Sr3V2O8 (R-3m)
functional: r²SCAN
net spin moment: 0.00 μ_B/atom

RaY2F8 (C2/m), (001) surface
functional: r²SCAN
surface formation energy: 0.62 J m-2